Computed values

Formula  Space group  System  Functional  Remark  Result
Ba5Pt2O9  #150  carbon at the oxygen position, Wyckoff position 3f (0.15, 0, 0.5)  r2SCAN with HSE06 band edges  -  transition level above valence band (-1/-2) 3.32 eV; transition level below conduction band (-1/-2) 0.35 eV
Cd(CH4N2S)2(SCN)2·2H2O  #2  oxygen vacancy  HSE06 hybrid DFT  further charges may be stable  transition level above valence band (+2/0) 0.79 eV; transition level below conduction band (+2/0) 3.94 eV
KSrCoH6  #216  strontium on the potassium site  DD-RSH-CAM  further charges may be stable  transition level above valence band (+1/0) 4.97 eV; transition level below conduction band (+1/0) 1.95 eV
stannite-type Cu2CdSnTe4  -  copper vacancy  r2SCAN+rVV10 with HSE06 band edges  -  transition level above valence band (0/-1) 0.04 eV; transition level below conduction band (0/-1) 0.67 eV
hexagonal La2O3  P-3m1  Zr on La's site next to a vacancy of La  PBE0  -  transition level above valence band (-2/-3) 5.46 eV
Sn5W8O22  #176  sulfur at the oxygen position, position 2a, x/a = 0, y/b = 0, z/c = 0.25  HSE06 hybrid DFT  -  transition level above valence band (+2/0) 0.27 eV; transition level below conduction band (+2/0) 2.09 eV
Dy2OS2  #14  sulfur self-interstitial  r2SCAN with HSE06 band edges  further charges may be stable; 4f levels left out  transition level above valence band (+2/0) 0.48 eV; transition level below conduction band (+2/0) 3.06 eV; transition level above valence band (0/-2) 2.55 eV; transition level below conduction band (0/-2) 1.00 eV
alpha-As2Se3  -  arsenic vacancy, at (0.11, 0.18, 0.49) on a 4e lattice site  r2SCAN+rVV10 with HSE06 band edges  further charges may be stable  transition level above valence band (+1/-1) 0.81 eV; transition level below conduction band (+1/-1) 1.19 eV; transition level above valence band (-1/-3) 1.56 eV; transition level below conduction band (-1/-3) 0.44 eV
La3GaO6  #36  chromium at the gallium position  r2SCAN with HSE06 band edges  -  transition level above valence band (0/-1) 4.01 eV; transition level below conduction band (0/-1) 1.47 eV; transition level above valence band (-1/-2) 4.49 eV; transition level below conduction band (-1/-2) 0.99 eV
h-BN  #194  carbon at the boron position next to nitrogen on the boron site  r2SCAN meta-GGA  -  transition level above valence band (+2/+1) 0.10 eV; transition level above valence band (+1/0) 2.14 eV; transition level above valence band (0/-1) 3.88 eV
LN-type ZnSnO3  -  lithium at the zinc position  DD-RSH-CAM  -  transition level above valence band (+1/0) 1.61 eV; transition level below conduction band (+1/0) 2.76 eV; transition level above valence band (0/-1) 1.78 eV; transition level below conduction band (0/-1) 2.59 eV
Rb2Na3ReO6  #12  praseodymium at the sodium position, Wyckoff position 4h (0, 0.17, 0.5)  HSE06 hybrid DFT  further charges may be stable; 4f levels left out  transition level above valence band (+2/+1) 2.62 eV; transition level below conduction band (+2/+1) 0.92 eV